DFT results

When As on Al's site at the As core of the 90° Shockley partial in AlAs (F-43m) (Burgers vector 1/6⟨112⟩, line along ⟨110⟩, glide plane (111), core structure: glide set, with the double-period reconstruction, one defect per 16.1 Å of line) is calculated with r2SCAN meta-GGA, the distance between As and its closest neighboring atom at the core, charge 0 is 2.44 angstrom, the Loewdin partial charge of the arsenic atom at the dislocation core, for overall defect charge 0 is 0.22 e, the distance of the lowest-energy site from the dislocation core centre, charge state 0 is 4.4 angstrom and the excess Voronoi volume of its most stable site in the clean dislocation core, for charge state 0 is 5.1 %.